PrNiON (Pmmm) by GGA-PBEsol → volume 11.6 Å^3/atom
monoclinic Na3Mg2BiO6 (C2/m), neutral magnesium vacancy defect, calculated in a cell of 36 atoms by DD-r²SCANH → calculated largest energy gap near the Fermi level 2.663 eV, calculated ε(lowest unoccupied) − ε(highest occupied) 1.974 eV, net μ_spin per cell 2 μB, maximum local spin moment 0.827 μB
monoclinic SrLaGa2 (P2_1/m) by HSE12s → density of states within about 0.2 eV of the Fermi energy 0.507 states/eV per atom
ZrWCoSi2 (I-4m2), neutral Si-on-W antisite, 25-atom cell by r²SCAN → density of states within about 0.4 eV of the Fermi energy 0.625 states/eV per atom, spin polarization near the Fermi level -22.92 %, net μ_spin per cell 6.074 μB, maximum local spin moment 1.872 μB
GdB2, (11-20) slab, thickness ~8 Å, Sc replacing the outermost Gd atoms by r²SCAN → work function 3.66 eV
monoclinic GeSbTe3 (P2_1/m), 2D sheet, 1-layer slab by r²SCAN+rVV10 → density of states within about 0.2 eV of the Fermi energy 0.486 states/eV per atom
Zr3Mn3Ge2Si, (10-10) slab, about 11 Å thick, orientation given in the ordered crystal's axes, with gallium in place of the outermost germanium by r²SCAN → work function 3.67 eV
monoclinic Cd3Zn3S4Se2(100) (C2), slab thickness = 18.1 Å by Stillinger-Weber (force field) → surface energy σ 0.93 J m⁻²
tetragonal MgCuZn2Se4(100) (I-42m), slab thickness = 14.0 Å by SOGGA → density of states within about 0.2 eV of the Fermi energy 0.396 states/eV per atom
Sr3Bi2 (R-3c), (10-11) surface, 10.4 Å film by HSE → valence band maximum below the vacuum level 3.65 eV
cubic TiNbV4 (F-43m), zirconium substituting for niobium, site fraction 1/4 by r²SCAN → a 7.124 Å, average distance from the impurity site to the 16 nearest atoms 3.032 Å, relative variation of the volume per atom 1.255 %
hexagonal Hf3Zr7Ga3Sb3 (P-62m), neutral zirconium-on-hafnium antisite defect, calculated in a cell of 32 atoms by r²SCAN → density of states within about 0.4 eV of the Fermi energy 0.550 states/eV per atom
orthorhombic Ti3Cr2N5 (Immm) by PET-OMat-S (machine-learned potential) → volume 9.3 Å^3/atom
trigonal Mo3VSe4Te4 (P3m1), sulfur substituting for tellurium (site 4 of 4), 8.33% S doping by PBEsol+DMFT → largest long-lived d-shell local moment in the paramagnetic state 0.689 μB, largest unscreened (instantaneous) d-shell local moment 1.944 μB
tetragonal Sc5Ru4Rh(110) (P4/mmm), slab thickness = 4.5 Å by optB88-vdW (remark: doubtful: it includes the strain energy of another functional's geometry) → surface energy σ 1.98 J m⁻²
monoclinic HfSSe (C2/m), 2D sheet, 3 layers thick by r²SCAN → orientationally averaged effective hole mass (harmonic average) 0.213 m0
tetragonal PtZn8 (I4/mmm) by PET-OMat-S (machine-learned potential) → volume 14.8 Å^3/atom
monoclinic Li2TaO3(010) (C2/m), slab thickness = 8.8 Å by WC → calculated band-gap energy 1.11 eV
Al3In5O12 (Imm2) by HSE → calculated band-gap energy 2.70 eV
orthorhombic Zr3GaO (Cmcm) by HSE → density of states within about 0.4 eV of the Fermi energy 0.411 states/eV per atom
monoclinic ZrTiSeTe3 (Pm), aluminum substituting for titanium, site fraction 1/4 by LDA (remark: doubtful: it includes the strain energy of another functional's geometry) → substitution energy 1.61 eV
trigonal InGa5N3As3 (P3m1), carbon substituting for nitrogen (site 1 of 3), site fraction 1/12 by LDA (remark: doubtful) → net μ_spin per cell 0.972 μB
PbTiO3 (P21/m) by TM → calculated largest energy gap near the Fermi level 3.044 eV, calculated ε(lowest unoccupied) − ε(highest occupied) 3.044 eV
ScCr2Te4 (C2/m) by PBEsol+SOC → total magnetic moment per atom 0.96 μB/atom